Computed values

| Formula | Space group | System | expt. | Method | Remark | Computed band gap [eV] |
|---|---|---|---|---|---|---|
| AsBaGe | - | slab cut parallel to the (11-20) plane, ~9 Å thick, outermost As replaced by Al | - | DFT-r2SCAN | - | 0.00 |
| NNi$_{6}$Pd$_{2}$ | Fm-3m, No. 225 | (111) surface, d$_{slab}$ = 8.4 Å | - | DFT-r2SCAN | - | 0.00 |
| Ag$_{2}$Al$_{2}$Co | R3m, No. 160 | (11-20) surface, d$_{slab}$ = 8.4 Å | - | DFT-r2SCAN | - | 0.00 |
| B$_{3}$Nb$_{2}$ | Cmcm, No. 63 | (001) surface, d$_{slab}$ = 7.8 Å | - | HSE12s | - | 0.00 |
| LaPt$_{2}$Zn$_{2}$ | I4/mmm, No. 139 | (100) surface, d$_{slab}$ = 6.0 Å | - | DFT-HSE06 | - | 0.00 |
| Co$_{4}$Si$_{4}$TaTi$_{3}$ | Pmm2, No. 25 | - | - | DFT-HSE06 | - | 0.00 |
| InN$_{4}$Sc$_{3}$ | Pmmn, No. 59 | (001) surface, d$_{slab}$ = 12.7 Å | - | TASK | - | 0.37 |
| HfZr2TiN4 | P-6m2 | (11-20) surface, 7.7 Å film | - | DFT-PBEsol | - | 0.00 |
| AgBr$_{4}$HgLi | I-4, No. 82 | - | - | PBEsol0 | - | 3.58 |
| KO$_{6}$RuTe | P312, No. 149 | (11-20) surface, d$_{slab}$ = 10.4 Å | - | DFT-HSE06 | not the ground state | 1.34 |
| Nb (niobium) | Fd-3m, No. 227 | (111) surface, d$_{slab}$ = 11.0 Å | bulk Nb (Im-3m): band gap 0 eV (a metal, no gap) | DFT-HSE06 | - | 0.00 |
| InGaS2 | P21/m | (010) surface, 11.0 Å film | - | HISS | - | 1.89 |
| Ta2Ni5 | Ibam | (110) surface, 11.0 Å film | - | DFT-r2SCAN | - | 0.00 |
| AuSnSbTe3 | P21/m | (010) surface, 4.3 Å film | - | DFT-HSE06 | - | 1.25 |
| CuOSSc | P4/nmm, No. 129 | (101) surface, d$_{slab}$ = 13.2 Å | - | HISS | doubtful: the cells may differ in a second way, such as a distortion that only some of them made, so their differences needn't come from the stated change | 2.46 |
| BeS$_{4}$Zn$_{3}$ | P-43m, No. 215 | - | - | AM05+U | - | 3.34 |